DFT results

We ran MACE-MPA-0 (machine-learned potential) on monoclinic AgInSTe (space group Cc) and found that its ΔEf is -0.36 eV atom⁻¹.

When monoclinic Zn₅S₂SeTe₂ (space group C2/m) is calculated with PET-OMat-S (machine-learned potential), the ΔEf is -0.34 eV atom⁻¹.

When monoclinic SnPbGe₃Si₃ (space group Pm) is calculated with r²SCAN, the ΔEf is 0.18 eV atom⁻¹.

We ran GGA-PBEsol on orthorhombic NbSi₄C₂Ge₃ (space group Imm2) and found that its ΔEf is 0.21 eV atom⁻¹.

We ran PET-OMat-S (machine-learned potential) on orthorhombic CoNiAgAl (space group Pmm2) and found that its ΔEf is 0.01 eV atom⁻¹.

When cubic LiTaPtZn (space group F-43m) is calculated with GGA-PBEsol, the ΔEf is -0.44 eV atom⁻¹.

We ran MACE-MPA-0 (machine-learned potential) on orthorhombic MgHf₂O₅ (space group Cmcm) and found that its ΔEf is -3.48 eV atom⁻¹.

We ran rev-vdW-DF2 on orthorhombic Sc₄InN₅ (space group Immm) (remark: doubtful: it includes the strain energy of another functional's geometry) and found that its ΔEf is -1.64 eV atom⁻¹.

We ran MACE-MPA-0 (machine-learned potential) on orthorhombic HfTi₂GeO₈ (space group Imm2) and found that its ΔEf is -2.93 eV atom⁻¹.

We ran MACE-MPA-0 (machine-learned potential) on monoclinic Ba₂Sb₂O₅ (space group P2₁/c) and found that its ΔEf is -2.17 eV atom⁻¹.

We ran SevenNet-0 (machine-learned potential) on AlGa3O4F4 (space group P-6m2) and found that its ΔEf is -2.38 eV atom⁻¹.

We ran GGA-PBEsol on trigonal Ti₂Mo₃WC₃ (space group P3m1) and found that its ΔEf is -0.41 eV atom⁻¹.

When hexagonal Ba₂Zn₂GeSn (space group P-6m2) is calculated with HSE (remark: doubtful: it includes the strain energy of another functional's geometry), the ΔEf is -0.56 eV atom⁻¹.

When tetragonal Y₃PdMg₂ (space group P4/mmm) is calculated with GGA-PBEsol, the ΔEf is -0.35 eV atom⁻¹.

When tetragonal LiAu₂SbS₄ (space group I-4) is calculated with LDA, the ΔEf is -0.28 eV atom⁻¹.

When hexagonal Sc₂SbBi (space group P6₃/mmc) is calculated with GGA-PBEsol, the ΔEf is -0.87 eV atom⁻¹.